- fluorinated monoclinic ZrO2(-111), with 18.0 F per nm², top Zr atom (originally bonded to 6 F; already out on the surface, 6.4 Å from its lattice site) carrying 2 CH3COO (the surface has 2 F fewer), in a rebuilt form of the surface, 1.33 nm² cell: r2SCAN+rVV10 (remark: the surface has many rebuilt forms, and lower ones may exist; the surface is metastable, as it has a lower form) Bader charge on Zr 2.77 e, Q_Bader(ligands, total) -1.27 e, displacement of the Zr atom away from the surface -1.39 Å, smallest bond length linking the zirconium atom to the surface 2.08 Å, number of bonds anchoring the zirconium atom to the surface that remain 3
- the reactant complex of the gas-phase reaction Hf(CH3O)(MeCp)2(CH3) + HOSiH2OSiH2OH → Hf(OSiH2OSiH2OH)(MeCp)2(CH3) + CH3OH, singlet; path: proton relay through the neighboring OH; second reactant: a molecular model of a pair of neighbouring silanols; surface modeled: silica: ωB97X-D3(BJ) d(Hf–O) for the bond broken by the reaction 2.02 Å, Mayer bond order for the hafnium–oxygen bond that undergoes cleavage in the reaction 0.70, H-O distance (shorter bond that the reaction breaks) 0.97 Å, H-O Mayer bond order (shorter bond that the reaction breaks) 0.85, H-O distance (longer bond that the reaction breaks) 0.98 Å, H-O Mayer bond order (longer bond that the reaction breaks) 0.86
- In-Ga-Zn oxide (amorphous, 1:4:1 metal atomic ratio), O atom (neighbours Ga at 1.88 Å (which has 5 O), Ga at 1.91 Å (6 O), Ga at 2.02 Å (5 O)), no defects, quench #1, broadening = 1 eV, energy calibrated to expt. ZnO peak: r2SCAN with a full core hole (remark: not checked against measurements; a learned potential made the glass) peak absorption cross section at the oxygen K edge (1st peak out of 2) 1.29 Mb, X-ray absorption cross-section σ at the 2nd of 2 O K-edge peaks 0.89 Mb
- aqueous-phase hydrolysis of the Mo-O linkage by water in the MoO2(OH)-OMoO2OH cluster representing MoO3, hydrolytic cleavage in neat water with 4 additional explicit waters: PBE0-D3(BJ)/SMD//B3LYP-D4 (remark: this method missed its lab check; the metal has fewer neighbors than in many solids, so may react far more easily than its film; the metal may hold too few waters; ωB97M-V's barriers on metals are below measured ones; forms with a further bridge, which can be much lower, were left out) activation free energy at 25 °C (largest rise from the reactants or any earlier minimum) 18.9 kJ mol⁻¹, log₁₀(k_TST/s⁻¹) per bond (pure H₂O, 25 °C) 9.5
- a-InGaZnO4, initially bare, after adding HCl at 3.4 nm⁻², recoil ejection of Cl from the surface, outward normal impulse on the chlorine atom, bound to 1 surface indium atom and recessed 0.01 Å from the highest atom, 1.16 nm² simulation cell at 0 K: r²SCAN (remark: a learned potential made the glass) Cl–In bond length to the surface before the recoil 2.38 Å, Bader effective charge of the struck chlorine atom before momentum transfer -0.63 e, mean partial charge from Bader analysis on the indium attached to it before momentum transfer 1.89 e
- amorphous In-Ga oxide (In:Ga = 1:5), O atom (bonded to 3 Ga; 2.95 Å from the defect) at an O vacancy holding two H (charge 0; as two H on metals; the missing O was bonded to 3 Ga; nearest metals Ga at 1.9 Å, Ga at 2.0 Å, Ga at 2.1 Å, Ga at 3.7 Å and Ga at 3.9 Å): HSE06 on r2SCAN geometries (remark: such values missed their lab check; a learned potential made the glass) NQCC C_Q for ¹⁷O 7.00 MHz
- the gas-phase ion-pair formation e⁻ + AsMe2(tBu) → AsMe2⁻ + tBu⁺ + e⁻: ωB97M-V//ωB97X-D3(BJ) (remark: not checked against measurements) thermodynamic energy threshold E_thr at 0 K 8.41 eV
- InAlP2 (P-4m2), Se on P's site: HSE06 minimum Se–Al interatomic distance in charge state +1 2.53 Å, displacement of Se from the lattice site in charge state +1 0.01 Å